Task: estimate the DFT (PBEsol) result for CaZrIr2 in P4/mmm.
Answer: energy of formation -0.60 eV per atom

Task: estimate the DFT (PBEsol) result for tetragonal MgZrCd in P4/nmm.
Answer: energy of formation -0.12 eV per atom

Task: estimate the PET-OMAD-S (machine-learned potential) result for chalcopyrite CdSiP$_{2}$.
Answer: energy of formation -0.21 eV per atom
Experimentally, it has a formation enthalpy of -108.8 kJ/mol, or -0.2819 eV/atom.

Task: estimate the r2SCAN meta-GGA result for MnIrPtAu in Pmmm.
Answer: energy of formation -0.17 eV per atom

Task: estimate the HSE06 hybrid DFT result for tetragonal CaTlN in P4/nmm (remark: doubtful: it includes the strain energy of another functional's geometry).
Answer: energy of formation -0.32 eV per atom

Q: What does optB88-vdW give for orthorhombic BaMgSe$_{2}$ in Cmcm (remark: doubtful: it includes the strain energy of another functional's geometry)?
A: The energy of formation is -1.73 eV per atom.

Task: estimate the DFT (PBEsol) result for triclinic ZnZrPbO$_{5}$ in P$\bar{1}$.
Answer: energy of formation -1.91 eV per atom

Task: estimate the vdW-DF2 result for trigonal Rh$_{3}$P$_{3}$I$_{5}$Cl in P31m.
Answer: energy of formation -0.50 eV per atom